Calculated properties

Q: What does Tersoff (force field) give for GeSi4 (space group R3m) (+1% biaxial strain in the (10-10) plane)?
A: The volume is 21 Å³ per atom.

Task: estimate the DFT (PBE) result for orthorhombic TiZr2Pb3O9 (space group Amm2) (at 2 GPa).
Answer: theoretical band gap 2.7 eV

Task: estimate the SevenNet-0 (machine-learned potential) result for tetragonal Zr2CaSr2O7 (space group I4mm).
Answer: energy of formation -3.1 eV per atom

Q: What does DFT (PBE) give for W2MnGa12 (space group Cm)?
A: The energy of formation is 0.0 eV per atom.

Q: What does r2SCAN meta-GGA give for Cu3In (space group Pm-3m) (on the lattice of Cu3Ge)?
A: The density of states within about 0.2 eV of the Fermi level is 0.254 states/eV per atom and the mean Fermi velocity is 12.76 10⁵ m/s.

Task: estimate the PET-OMat-S (machine-learned potential) result for orthorhombic VTiGe4 (space group F222) (+1% uniaxial strain along [010]).
Answer: volume 16 Å³ per atom

Task: estimate the GFN1-xTB (tight binding) result for trigonal Sn5Ge7 (space group P3).
Answer: lowest optical phonon at the zone centre (negative if imaginary) 29.52 cm⁻¹

When unstrained TiBaO3 (P4mm) is measured, the smallest direct gap is 3.05 eV (298 K, optical absorption).
Task: estimate the DFT-LDA result for rhombohedral TiBaO3 (-2.4% biaxial strain in the (0001) plane).
Answer: theoretical smallest direct gap 1.943 eV

Task: estimate the optB88-vdW result for tetragonal Hg4As2S (space group P4/mmm).
Answer: density of states within about 0.2 eV of the Fermi level 0.395 states/eV per atom

Q: What does r2SCAN+rVV10 give for tetragonal Sn3ZnO4 (space group P4mm)?
A: The lattice constant a is 3.815 Å, the lattice constant c is 9.366 Å, the density is 5.913 g/cm³, the mean distance to the nearest neighbour is 2.127 Å, the shortest distance from Sn to its first shell of neighbours is 2.197 Å and the longest distance from Sn to its first shell of neighbours is 2.243 Å.

Task: estimate the PET-OMAD-S (machine-learned potential) result for SnCSi (space group P3m1).
Answer: lowest optical phonon at the zone centre (negative if imaginary) -273.4 cm⁻¹

Q: What does r2SCAN meta-GGA give for K2CuAs (space group Cmcm) (-2.25% biaxial strain in the (001) plane)?
A: The theoretical band gap is 1.4 eV.